Computed values

Calculations on Sn5GaMn6Nd (space group #187) with r2SCAN (remark: 4f moments left out) yield a net spin moment of 0.0 Bohr magnetons per atom. Calculations on YOCl (space group #59) with HSE06+D3 yield a calculated bandgap energy of 6.4 eV. With r2SCAN+U fit to orders, we obtain for CrPdRbF6 (space group #62) a magnon bandwidth from energy mapping of 37 meV, a Weiss temperature θ from a fit to spin-configuration energies of -137 K and a spin-wave stiffness D from energy mapping of 247 meV Å². Calculations on AgSbBr4 (space group #119) with r2SCAN+rVV10 yield a calculated bandgap energy of 0.1 eV. With r2SCAN+U, we obtain for Na4Mn3Si2O9 (space group P-62m) a volume per atom of 15 Å^3/atom. With r2SCAN+rVV10, we obtain for PbAl2GeO6 (space group R-3) a ρ of 6.02 g/cm³ and an energy of cohesion of 5.65 eV/atom. Calculations on ZnCd2MgPo4 (space group #121) with r2SCAN+rVV10 yield a net spin moment of 0.0 Bohr magnetons per atom. With HSE06, we obtain for SnRa2Cs4As4 (space group #9) a calculated minimum direct energy gap of 1.04 eV and a calculated band gap with SOC of 1.03 eV. Calculations on Tl6GeI10 (space group #163) with HSE06 yield a calculated bandgap energy of 1.4 eV. Calculations on CrLa3O6 (space group #14) with a learned potential, on a structure that the potential relaxed and DFT didn't yield a mean atomic volume of the structure optimised with a machine-learned potential and not with DFT of 14.31 Å^3/atom, an energy of formation ΔEf from a machine-learned interatomic potential at the geometry optimized with that potential rather than DFT of -3.318 eV/atom and a ML-potential decomposition energy (negative if stable, structure relaxed by the potential and not by DFT) of 143 meV per atom. With r2SCAN+rVV10, we obtain for ZnAs2 (space group #98) a formation energy from the elements of -0.1 eV/atom. Experimentally, ZnAs2 (P21/c) has a formation enthalpy of -7.6 kcal/mol (298 K). With PBEsol, we obtain for ScTa2C3 (space group I4/mmm) a volume per atom of 11 Å^3/atom.